Compound & Space group & Method & Re(ε) at 633 nm & Imaginary relative permittivity (2nk) at 633 nm \\
\hline
Y2AgGa8 & No. 123 & DFT-r2SCAN & -13 & 33 \\
YZrAs & No. 129 & DFT-r2SCAN & 3.0 & 12 \\